DFT results

According to r2SCAN meta-GGA, interstitial H in amorphous In-Ga-Zn oxide (In:Ga:Zn = 4:2:3) (charge -1, with H bonded to In at 1.82 Å, and 2.65 Å from the nearest O) (remark: a learned potential made the glass; this method's wavenumbers just missed their lab check) has a highest harmonic wavenumber of H of 1449 cm-1 and a Bader charge of H of -0.45 e.

At the r2SCAN meta-GGA level, an O vacancy holding one H in amorphous In-Ga-Zn oxide (In:Ga:Zn = 1:4:1) (charge -1, with H bonded to Ga at 1.67 Å, Ga at 1.90 Å, and 2.42 Å from the nearest O) (remark: a learned potential made the glass; this method's wavenumbers just missed their lab check) shows a highest harmonic wavenumber of H of 1549 cm-1 and a Bader charge of H of -0.48 e.

At the r2SCAN meta-GGA level, H_O in a-InGaZnO₄ (cooling rate 3 K/ps) (two H–In bonds (1.80 Å, 2.16 Å), first O neighbour of H at 2.42 Å, defect in the -1 charge state) (remark: a learned potential made the glass; this method's wavenumbers just missed their lab check) shows a highest harmonic wavenumber of H of 1612 cm-1 and a Bader charge of H of -0.47 e.

According to r2SCAN meta-GGA, an O vacancy filled by one H in amorphous In-Ga-Zn oxide, In:Ga:Zn atomic ratio 3:1:2 (two H–In bonds (1.85 Å, 1.99 Å), first O neighbour of H at 2.75 Å, defect in the +1 charge state) (remark: a learned potential made the glass; this method's wavenumbers just missed their lab check) has a highest harmonic wavenumber of H of 1508 cm-1 and a Bader charge of H of -0.47 e.

According to r2SCAN meta-GGA, interstitial H in amorphous In-Ga-Sn-Zn oxide (In:Ga:Sn:Zn = 2:1:1:2) (two H–In bonds (1.88 Å, 1.88 Å), first O neighbour of H at 2.61 Å, defect in the -1 charge state) (remark: a learned potential made the glass; this method's wavenumbers just missed their lab check) has a highest harmonic wavenumber of H of 1551 cm-1 and a Bader charge of H of -0.42 e.

According to r2SCAN meta-GGA, an O vacancy filled by one H in amorphous In-Ga-Zn oxide, In:Ga:Zn atomic ratio 2:1:2 (two H–In bonds (1.92 Å, 1.92 Å), first O neighbour of H at 2.52 Å, defect in the -1 charge state) (remark: a learned potential made the glass; this method's wavenumbers just missed their lab check) has a highest harmonic wavenumber of H of 1210 cm-1 and a Bader charge of H of -0.47 e.

According to r2SCAN meta-GGA, an O vacancy holding one H in amorphous In-Ga-Zn oxide (In:Ga:Zn = 3:1:1) (charge -1, with H bonded to In at 1.81 Å, Zn at 1.82 Å, and 2.45 Å from the nearest O) (remark: a learned potential made the glass; this method's wavenumbers just missed their lab check) has a highest harmonic wavenumber of H of 1477 cm-1 and a Bader charge of H of -0.41 e.

At the r2SCAN meta-GGA level, an O vacancy holding one H in amorphous In-Ga-Zn oxide (In:Ga:Zn = 10:1:1) (charge -1, with H bonded to In at 1.82 Å, In at 1.99 Å, and 2.60 Å from the nearest O) (remark: a learned potential made the glass; this method's wavenumbers just missed their lab check) shows a highest harmonic wavenumber of H of 1499 cm-1 and a Bader charge of H of -0.44 e.